Relaxed structures from a DFT study of the As vacancy at the perfect screw dislocation in GaAs (F-43m)

They can include metastable forms and reference structures, such as a clean host or a free molecule. Learned potentials proposed many of the starting structures, and made any amorphous part.

The defect in the dipole's cell (As287Ga288, charge +3), relaxed in r2SCAN:
575
Lattice="21.2493 -19.6576 2.0034 20.655 19.6576 -2.0062 0 0 16.0337" pbc="T T T"
Ga 30.108 10.231 -0.973
As 13.842 9.344 -0.761
As 27.78 9.453 -0.763
Ga 13.835 6.888 -0.686
As 25.47 6.177 -0.577
Ga 16.157 10.171 -0.605
Ga 23.124 10.256 -0.577
As 16.157 12.628 -0.563
Ga 25.43 13.556 -0.598
As 18.509 6.122 -0.517
Ga 20.818 6.96 -0.5
As 20.81 9.418 -0.539
As 23.115 12.716 -0.51
Ga 18.466 13.469 -0.475
Ga 18.535 3.668 -0.371
As 18.447 15.925 -0.314
Ga 20.745 16.783 -0.29
Ga 40.729 0.404 0.032
As 20.658 19.234 -0.018
Ga 5.788 0.484 0.113
Ga 34.236 0.542 0.082
As 25.71 -3.646 0.375
Ga 14.116 -2.955 0.383
As 5.689 2.925 0.389
Ga 28.026 -2.812 0.499
Ga 36.039 3.652 0.454
Ga 29.912 0.695 0.59
As 33.686 2.837 0.643
Ga 8.004 3.698 0.622
As 11.848 -3.882 0.694
As 8.009 6.166 0.733
As 30.407 -6.936 0.828
Ga 11.809 -6.298 0.776
Ga 31.294 6.948 0.9
As 10.335 9.404 0.974
As 31.292 9.406 0.982
As 9.458 -6.971 1.12
Ga 10.33 6.94 1.058
Ga 32.716 -6.134 1.169
As 28.953 6.224 1.192
Ga 12.663 10.18 1.19
As 32.696 -3.591 1.252
As 12.721 2.785 1.324
Ga 28.966 3.797 1.258
Ga 26.616 10.275 1.28
As 15.014 6.089 1.361
Ga 24.302 6.994 1.435
As 17.324 9.374 1.416
As 24.296 9.452 1.411
As 26.615 12.739 1.359
Ga 14.987 13.444 1.427
Ga 7.039 -2.768 1.526
Ga 15.024 3.631 1.512
As 21.99 6.155 1.511
Ga 17.328 6.917 1.465
Ga 19.636 10.211 1.467
As 19.626 12.668 1.524
Ga 21.935 13.511 1.518
As 4.738 -3.639 1.587
Ga 35.066 -2.935 1.579
As 26.67 2.899 1.561
As 10.706 -0.567 1.66
As 19.708 2.851 1.667
Ga 22.01 3.698 1.651
As 21.901 15.966 1.688
Ga 12.939 0.369 1.915
Ga 26.635 0.432 1.867
As 17.499 -0.452 2.015
As 24.362 -0.397 1.959
Ga 2.282 0.438 2.008
Ga 19.79 0.402 1.958
As 35.007 -0.498 2.074
As 6.953 -0.332 2.098
Ga 37.323 0.388 2.08
As 20.011 -16.804 2.307
Ga 22.315 -15.951 2.315
As 22.2 -3.686 2.28
Ga 17.565 -2.905 2.272
Ga 24.501 -2.838 2.317
As 19.926 -6.982 2.445
Ga 22.235 -6.142 2.446
As 15.265 -3.751 2.403
As 37.194 2.827 2.416
Ga 4.536 3.731 2.41
As 22.289 -13.496 2.454
Ga 17.643 -12.731 2.503
Ga 24.6 -12.66 2.522
Ga 19.94 -9.44 2.499
Ga 15.277 -6.206 2.543
As 15.321 -13.555 2.605
As 17.626 -10.275 2.552
As 24.597 -10.199 2.55
As 26.913 -6.9 2.602
As 29.267 -3.628 2.614
Ga 10.607 -2.913 2.614
Ga 26.91 -9.359 2.679
As 9.173 3.014 2.723
Ga 12.966 -9.478 2.764
As 12.967 -7.028 2.776
Ga 29.244 -6.104 2.782
Ga 32.477 3.675 2.816
As 32.48 6.127 2.85
Ga 30.112 10.247 3.037
Ga 9.07 0.609 3.069
Ga 30.019 0.636 3.147
As 11.52 6.108 3.128
As 33.918 -7.015 3.178
Ga 8.287 -6.1 3.187
Ga 11.52 3.64 3.227
As 13.83 9.381 3.247
Ga 31.555 -2.906 3.347
As 30.122 3.048 3.274
Ga 13.837 6.918 3.322
Ga 27.783 6.999 3.255
As 27.785 9.457 3.254
As 8.31 -3.628 3.364
As 25.468 6.183 3.431
Ga 16.151 10.184 3.403
Ga 23.12 10.25 3.431
As 16.145 12.642 3.446
Ga 25.426 13.546 3.403
As 18.501 6.111 3.491
Ga 20.813 6.953 3.507
As 20.807 9.411 3.469
As 23.112 12.707 3.497
Ga 18.458 13.476 3.537
As 36.225 -3.758 3.581
Ga 3.545 -2.834 3.65
As 16.213 2.81 3.574
Ga 18.523 3.654 3.638
Ga 25.489 3.73 3.554
Ga 38.532 -2.913 3.708
As 23.185 2.889 3.67
As 18.429 15.932 3.7
Ga 20.729 16.787 3.725
As 27.879 -0.348 3.891
Ga 23.238 0.44 3.946
As 38.501 -0.464 4.019
As 3.382 -0.394 4
As 20.961 -0.421 3.979
Ga 16.256 0.371 3.961
Ga 40.781 0.405 4.033
As 20.649 19.236 4.028
As 13.93 -0.481 4.064
Ga 5.649 0.44 4.076
Ga 33.928 0.412 4.152
As 23.483 -16.77 4.298
Ga 18.849 -15.986 4.347
As 18.735 -3.723 4.289
Ga 21.032 -2.872 4.256
Ga 18.761 -6.179 4.444
As 25.691 -3.636 4.383
Ga 14.072 -2.926 4.389
As 31.713 -0.582 4.361
As 5.708 2.909 4.4
As 18.813 -13.532 4.489
As 25.764 -13.471 4.533
Ga 21.124 -12.692 4.467
As 21.111 -10.234 4.506
Ga 23.424 -9.398 4.539
As 16.453 -7.017 4.533
As 23.414 -6.937 4.474
Ga 27.996 -2.786 4.464
Ga 36.008 3.651 4.483
Ga 16.461 -9.471 4.574
Ga 25.727 -6.098 4.564
Ga 14.155 -12.75 4.661
Ga 28.077 -12.653 4.7
As 14.148 -10.302 4.721
As 28.077 -10.199 4.704
As 11.74 -3.662 4.68
As 33.699 2.813 4.689
Ga 7.996 3.834 4.682
As 30.413 -6.97 4.843
Ga 11.757 -6.147 4.776
As 7.987 6.256 4.756
Ga 30.403 -9.427 4.931
Ga 31.282 6.955 4.922
As 10.338 9.41 4.984
As 31.288 9.411 4.989
As 9.449 -6.947 5.135
Ga 10.332 6.952 5.065
Ga 32.763 -6.299 5.185
As 32.811 -3.881 5.248
As 28.956 6.188 5.234
Ga 12.665 10.176 5.236
Ga 26.606 10.282 5.287
As 12.715 2.735 5.363
Ga 28.933 3.737 5.366
As 15.008 6.074 5.365
Ga 24.297 6.99 5.446
As 17.321 9.374 5.421
As 24.292 9.447 5.419
As 26.6 12.736 5.369
Ga 14.981 13.441 5.449
Ga 7.057 -2.809 5.502
Ga 15.021 3.608 5.528
As 21.986 6.155 5.518
Ga 17.323 6.913 5.474
Ga 19.636 10.211 5.474
As 19.628 12.67 5.531
Ga 21.94 13.514 5.526
As 4.743 -3.656 5.588
Ga 35.078 -2.956 5.604
As 26.632 2.924 5.578
Ga 9.032 0.557 5.676
As 19.707 2.85 5.671
Ga 22.009 3.701 5.656
As 21.907 15.972 5.693
Ga 19.775 0.4 5.933
Ga 26.706 0.483 5.866
As 17.495 -0.459 5.961
As 35.148 -0.512 6.004
As 6.824 -0.388 6.03
As 24.413 -0.379 5.97
Ga 12.843 0.329 6.13
Ga 2.283 0.437 6.065
Ga 37.386 0.38 6.065
As 20.019 -16.806 6.317
Ga 22.319 -15.957 6.322
As 22.202 -3.68 6.294
Ga 17.555 -2.909 6.266
Ga 24.5 -2.824 6.331
As 15.258 -3.758 6.383
As 37.204 2.814 6.416
Ga 4.533 3.729 6.395
As 22.293 -13.501 6.462
Ga 17.641 -12.726 6.517
Ga 24.603 -12.663 6.532
Ga 19.941 -9.436 6.512
As 19.928 -6.978 6.459
Ga 15.275 -6.212 6.539
Ga 22.237 -6.138 6.458
As 15.327 -13.556 6.629
As 17.628 -10.27 6.567
As 24.592 -10.206 6.558
As 26.899 -6.928 6.603
As 29.223 -3.659 6.576
Ga 12.963 -9.475 6.742
Ga 26.908 -9.388 6.681
As 12.958 -7.022 6.724
As 9.166 2.871 6.655
Ga 29.217 -6.118 6.773
Ga 10.607 -3.014 6.826
Ga 32.426 3.657 6.817
As 31.644 -0.594 6.926
As 32.462 6.116 6.862
Ga 30.106 10.24 7.049
Ga 31.565 -3.025 7.135
As 10.69 -0.588 7.083
As 11.505 6.102 7.132
As 33.916 -7.031 7.248
Ga 8.267 -6.108 7.207
Ga 11.475 3.639 7.204
As 30.115 2.88 7.308
Ga 13.836 6.887 7.331
Ga 27.768 7.031 7.251
As 13.842 9.341 7.257
As 27.775 9.474 7.258
As 8.268 -3.65 7.403
As 25.463 6.186 7.442
Ga 16.153 10.176 7.414
Ga 23.125 10.255 7.441
Ga 25.432 13.552 7.419
As 18.51 6.122 7.5
Ga 20.82 6.959 7.518
As 20.811 9.417 7.478
As 16.15 12.635 7.458
As 23.115 12.714 7.507
Ga 18.459 13.472 7.545
As 36.217 -3.765 7.615
As 16.238 2.817 7.59
Ga 18.537 3.668 7.647
Ga 25.474 3.732 7.591
Ga 38.513 -2.911 7.73
Ga 3.556 -2.829 7.654
As 23.171 2.89 7.68
As 18.43 15.928 7.708
Ga 20.729 16.782 7.732
As 27.765 -0.391 7.93
Ga 33.793 0.32 7.917
Ga 23.21 0.438 7.93
As 3.48 -0.384 8.024
As 20.921 -0.418 7.979
Ga 16.423 0.38 7.965
As 20.639 19.231 8.022
As 14.183 -0.502 8.052
As 38.447 -0.466 8.064
Ga 40.726 0.4 8.066
Ga 5.784 0.482 8.136
As 23.477 -16.768 8.314
As 18.717 -3.718 8.296
Ga 21.015 -2.869 8.26
Ga 29.964 0.572 8.279
Ga 18.846 -15.987 8.355
As 25.684 -3.657 8.384
Ga 14.118 -2.953 8.4
As 5.687 2.923 8.409
As 18.815 -13.535 8.496
As 25.766 -13.471 8.546
Ga 21.123 -12.696 8.473
As 21.11 -10.24 8.514
Ga 23.421 -9.404 8.548
As 16.439 -7.011 8.544
As 23.408 -6.947 8.483
Ga 18.75 -6.176 8.452
Ga 27.99 -2.813 8.463
Ga 35.974 3.612 8.467
Ga 16.449 -9.469 8.584
Ga 25.718 -6.112 8.566
As 33.669 2.735 8.643
Ga 8.002 3.697 8.64
Ga 14.134 -12.739 8.669
Ga 28.072 -12.633 8.744
As 14.127 -10.279 8.73
As 28.075 -10.183 8.728
As 11.85 -3.879 8.711
As 30.4 -6.955 8.841
Ga 11.81 -6.294 8.794
As 8.008 6.164 8.751
Ga 30.407 -9.418 8.94
Ga 31.286 6.963 8.929
As 10.334 9.402 8.991
As 31.292 9.418 9.003
As 9.458 -6.963 9.138
Ga 10.328 6.939 9.076
Ga 32.708 -6.164 9.19
As 28.943 6.252 9.225
Ga 12.665 10.169 9.216
As 32.702 -3.694 9.255
As 12.722 2.785 9.342
Ga 28.955 3.83 9.297
Ga 26.617 10.279 9.308
As 15.015 6.09 9.38
As 17.324 9.375 9.432
As 24.297 9.454 9.431
As 26.616 12.741 9.38
Ga 14.975 13.456 9.448
Ga 7.04 -2.769 9.543
Ga 15.025 3.631 9.53
As 21.991 6.154 9.531
Ga 17.329 6.917 9.482
Ga 24.302 6.997 9.457
Ga 19.637 10.211 9.484
As 19.626 12.669 9.54
Ga 21.935 13.509 9.536
As 4.74 -3.643 9.604
Ga 35.018 -2.921 9.599
As 26.663 2.91 9.574
As 10.708 -0.566 9.677
As 19.709 2.85 9.688
Ga 22.011 3.698 9.674
As 21.899 15.964 9.702
Ga 12.941 0.37 9.932
Ga 26.594 0.442 9.885
As 17.499 -0.451 10.036
As 34.862 -0.49 9.984
As 24.33 -0.393 9.977
Ga 2.267 0.435 10.039
Ga 19.791 0.402 9.982
As 6.956 -0.332 10.117
Ga 37.183 0.367 10.056
As 20.009 -16.807 10.329
Ga 22.311 -15.954 10.335
As 22.189 -3.69 10.296
Ga 17.566 -2.904 10.292
Ga 24.484 -2.834 10.324
As 15.266 -3.749 10.422
As 37.163 2.809 10.421
Ga 4.534 3.73 10.429
As 22.286 -13.499 10.473
Ga 17.627 -12.743 10.52
Ga 24.596 -12.663 10.54
Ga 19.934 -9.445 10.517
As 19.921 -6.987 10.463
Ga 22.229 -6.146 10.463
As 15.312 -13.582 10.621
As 17.621 -10.284 10.57
As 24.592 -10.204 10.567
As 26.905 -6.909 10.612
Ga 15.278 -6.204 10.562
As 29.253 -3.635 10.564
Ga 10.609 -2.911 10.632
Ga 26.903 -9.364 10.694
As 9.173 3.015 10.74
Ga 12.967 -9.473 10.784
As 12.968 -7.024 10.795
Ga 29.228 -6.096 10.777
Ga 30.13 0.545 10.818
Ga 32.466 3.648 10.766
As 32.48 6.107 10.856
Ga 9.073 0.61 11.086
As 11.521 6.109 11.146
Ga 30.113 10.249 11.059
As 33.92 -7.036 11.193
Ga 8.288 -6.098 11.207
Ga 31.536 -2.799 11.221
As 30.138 2.961 11.225
Ga 11.521 3.641 11.245
Ga 13.838 6.916 11.344
Ga 27.79 7 11.287
As 13.831 9.378 11.271
As 27.787 9.458 11.284
As 8.312 -3.627 11.381
Ga 16.152 10.184 11.419
Ga 25.427 13.546 11.423
As 18.502 6.11 11.508
As 25.472 6.187 11.454
Ga 20.813 6.953 11.525
As 20.807 9.41 11.486
Ga 23.121 10.249 11.451
As 16.147 12.643 11.457
As 23.113 12.707 11.514
As 36.199 -3.741 11.603
As 16.213 2.81 11.593
Ga 25.494 3.732 11.565
Ga 18.458 13.479 11.552
Ga 38.503 -2.908 11.728
Ga 3.544 -2.837 11.666
As 23.191 2.888 11.693
Ga 18.523 3.653 11.658
As 18.427 15.937 11.708
Ga 20.728 16.788 11.738
As 27.93 -0.298 11.832
As 38.396 -0.457 12.018
As 3.385 -0.396 12.018
As 20.964 -0.42 12.008
Ga 16.257 0.371 11.981
Ga 23.243 0.438 11.974
As 20.633 19.238 12.026
As 13.931 -0.481 12.083
Ga 33.667 0.293 12.084
Ga 5.651 0.44 12.094
Ga 40.707 0.399 12.055
As 23.479 -16.771 12.318
As 18.737 -3.724 12.309
Ga 21.035 -2.872 12.277
Ga 18.819 -16 12.358
As 25.685 -3.635 12.386
Ga 14.073 -2.926 12.408
Ga 27.963 -2.722 12.356
As 31.483 -0.669 12.388
As 5.71 2.909 12.417
As 18.802 -13.543 12.504
Ga 21.114 -12.699 12.484
As 21.107 -10.239 12.523
As 23.412 -6.938 12.491
Ga 18.761 -6.18 12.462
Ga 35.966 3.618 12.479
As 25.763 -13.471 12.55
Ga 16.458 -9.475 12.59
Ga 23.421 -9.4 12.555
As 16.453 -7.019 12.551
Ga 25.725 -6.096 12.57
As 33.664 2.745 12.649
Ga 14.147 -12.759 12.668
Ga 28.076 -12.651 12.717
As 14.148 -10.308 12.737
As 28.077 -10.196 12.719
As 11.741 -3.661 12.698
Ga 7.997 3.836 12.699
As 30.411 -6.957 12.848
Ga 11.758 -6.146 12.794
As 7.988 6.259 12.773
Ga 30.402 -9.417 12.943
Ga 31.289 6.936 12.923
As 10.338 9.417 12.998
As 31.289 9.396 13.005
Ga 10.333 6.957 13.081
As 9.45 -6.945 13.155
Ga 32.766 -6.294 13.189
As 32.807 -3.855 13.168
As 28.977 6.131 13.244
Ga 28.977 3.652 13.319
Ga 12.664 10.183 13.256
Ga 26.606 10.283 13.309
As 12.715 2.734 13.38
As 15.009 6.072 13.384
As 17.322 9.372 13.435
As 24.293 9.446 13.439
As 26.6 12.737 13.39
Ga 7.059 -2.81 13.518
Ga 15.021 3.607 13.546
As 21.986 6.155 13.537
Ga 17.324 6.911 13.49
Ga 24.297 6.988 13.464
Ga 19.636 10.211 13.49
As 19.631 12.67 13.543
Ga 14.988 13.43 13.464
Ga 21.942 13.515 13.54
As 4.745 -3.657 13.604
As 26.654 2.92 13.589
Ga 35.057 -2.968 13.651
Ga 9.035 0.558 13.691
As 19.71 2.85 13.691
Ga 22.012 3.7 13.673
As 21.912 15.974 13.703
Ga 26.767 0.481 13.827
As 17.497 -0.46 13.982
As 34.971 -0.496 14.01
As 6.829 -0.388 14.045
As 24.459 -0.375 13.991
Ga 19.777 0.4 13.957
Ga 12.842 0.328 14.148
Ga 2.274 0.439 14.073
Ga 37.286 0.369 14.091
As 20.001 -16.808 14.328
Ga 22.307 -15.961 14.337
As 22.216 -3.677 14.314
Ga 17.556 -2.909 14.286
Ga 24.518 -2.818 14.345
As 15.259 -3.759 14.402
As 37.186 2.815 14.421
Ga 4.533 3.732 14.41
As 22.289 -13.503 14.477
Ga 17.627 -12.739 14.53
Ga 24.601 -12.661 14.548
Ga 19.937 -9.439 14.528
As 19.93 -6.979 14.476
Ga 22.241 -6.137 14.475
As 15.313 -13.579 14.637
As 17.624 -10.279 14.582
As 24.594 -10.203 14.574
As 26.9 -6.918 14.617
Ga 15.275 -6.214 14.556
As 29.169 -3.626 14.569
Ga 26.913 -9.382 14.696
As 12.958 -7.027 14.741
As 9.167 2.872 14.671
Ga 32.48 3.629 14.747
Ga 12.961 -9.482 14.755
Ga 29.223 -6.116 14.785
Ga 10.606 -3.014 14.844
As 32.468 6.094 14.869
Ga 31.519 -3.319 15.09
As 10.689 -0.589 15.1
As 11.505 6.103 15.147
Ga 8.267 -6.108 15.226
Ga 11.475 3.64 15.219
Ga 27.78 7.003 15.246
As 33.915 -7.015 15.261
As 30.191 2.799 15.3
As 8.268 -3.65 15.421
As 36.236 -3.77 15.629
As 16.237 2.815 15.607
Ga 25.487 3.723 15.599
Ga 38.533 -2.909 15.747
Ga 3.56 -2.826 15.666
As 23.181 2.888 15.696
As 27.857 -0.393 15.937
Ga 23.236 0.437 15.943
As 3.484 -0.381 16.027
As 20.94 -0.417 15.997
Ga 16.42 0.379 15.982
As 14.18 -0.504 16.069
As 38.441 -0.46 16.058
As 23.475 -16.766 16.326
As 18.723 -3.717 16.313
Ga 21.024 -2.868 16.278
Ga 18.84 -15.991 16.367
As 18.81 -13.538 16.509
Ga 21.121 -12.697 16.488
As 21.113 -10.239 16.53
As 23.418 -6.94 16.501
Ga 18.752 -6.176 16.469
As 25.768 -13.467 16.561
Ga 16.448 -9.471 16.598
Ga 23.425 -9.4 16.565
As 16.441 -7.013 16.56
Ga 25.731 -6.104 16.588
Ga 14.135 -12.746 16.672
As 14.127 -10.284 16.744
As 28.081 -10.174 16.745
Ga 28.075 -12.627 16.76
Ga 30.415 -9.41 16.957
